Calculated properties

Q: What does r2SCAN+rVV10 give for Bi-site Mn (MnBi) in rhombohedral bismuth selenide in R-3m?
A: The shortest Mn–Se separation, defect charge +1 is 2.53 Å, the Mn off-site displacement, q = +1 is 0.32 Å, the shortest Mn–Se separation, defect charge 0 is 2.54 Å, the Mn off-site displacement, q = 0 is 0.25 Å, the shortest Mn–Se separation, defect charge -1 is 2.68 Å and the Mn off-site displacement, q = -1 is 0.14 Å.